When the reaction Zn-O + H2O → Zn-OH + H-O of one molecule with one Zn-O bond in vitreous ZnSnO3 (typical site, 2.06 Å Zn–O bond between the attacked Zn (bonded to 5 O) and the leaving O (bonded to 2 Sn and 2 Zn, at 104°, 109° and 110° to the bond), encounter complex before reaction) is calculated with r²SCAN+rVV10 (remark: a learned potential made the glass; other bonds change too), the distance between the attacked Zn and the leaving O is 2.04 angstrom, the Zn···O separation of the attacked centre and the guest molecule's O is 2.10 angstrom, the distance between the O of the molecule and the transferred H is 0.99 angstrom and the r(leaving O···transferred H) is 3.27 angstrom.